| Compound | Case | Theory | ⁶⁹Ga quadrupolar coupling constant CQ [MHz] | Voronoi spin population of the atom [electrons] |
|---|---|---|---|---|
| wurtzite gallium(III) nitride | V_Ga center, charge -1, spin 1, about Cs symmetry, nucleus: Ga with 4 N at 1.92 to 1.95 Å, 1.92 Å from the atom with the most spin, mean of 4 alike | r2SCAN on HSE06 geometries | 11.8 | -0.006 |
| beta-gallium(III) oxide | N_i center, charge +2, spin 1/2, about C1 symmetry, nucleus: Ga with 6 O at 1.90 to 2.05 Å, 2.77 Å from the atom with the most spin | PBEsol on HSE06 geometries | 7.35 | 0.017 |